DFT results

Task: estimate the r2SCAN+rVV10 result for monoclinic GeSbSe (100) (C2/m, No. 12).
Answer: IP 4.77 eV

Task: estimate the r2SCAN meta-GGA result for the (001) surface of BaLaY3Si3O13 (P-1).
Answer: IP 5.11 eV